DFT results

Compound & Symmetry & Case & Functional & Result \\
\hline
MgPb2Hg2Te5 & Imm2 & - & hybrid DFT (HSE06) & calculated minimum direct band gap 1.397 eV \\
Hf3ZrO8 & Pmmm & - & hybrid DFT (HSE06) & calculated minimum direct band gap 5.108 eV \\
C$_{18}$H$_4$Cl$_4$As$_4$S$_4$ & P-1 & under uniaxial strain of +3% in the [001] direction, other dimensions fixed & HSE12s+SOC & calculated minimum direct band gap 1.497 eV \\
ordered RuSi$_{0.75}$Ge$_{0.25}$ & R3 & uniaxial strain ε = -1.2% along [1-100] & rSCAN & calculated minimum direct band gap 0.358 eV \\
HfSnPt$_2$Se$_8$ & P2/m & ε$_{biax}$ = -1.5% in the (001) plane & r2SCAN+rVV10 & calculated minimum direct band gap 1.010 eV \\
CsLuZnF$_6$ & P312 & - & DFT (r2SCAN) & calculated minimum direct band gap 5.910 eV \\
Ca$_2$MgSO$_6$ & Fm-3m & - & DFT (LDA) & calculated minimum direct band gap 3.314 eV \\
KC2N2I & C2/m & +1% uniaxial strain along [010] & hybrid DFT (HSE06) & calculated minimum direct band gap 6.091 eV \\
SbGa$_3$Se$_4$Te$_2$ & Cm & - & optB88-vdW & calculated minimum direct band gap 0.989 eV \\
NaIn$_2$GaI$_4$ & P2/m & - & hybrid DFT (HSE06) & calculated minimum direct band gap 1.603 eV \\
Rb$_2$GeBr$_2$I$_2$ & I4/mmm & ε$_{biax}$ = -2% in the (001) plane & hybrid DFT (HSE06) & calculated minimum direct band gap 1.575 eV; hole effective mass (harmonic mean over directions) 0.152 m_e; strain energy E$_s$ 4.542 meV atom⁻¹; average in-plane stress (tensile positive) -0.940 GPa \\
ordered CuIn$_{0.25}$Ga$_{0.25}$Al$_{0.5}$S$_2$ & Amm2 & - & PBE0-1/3 & calculated minimum direct band gap 3.363 eV \\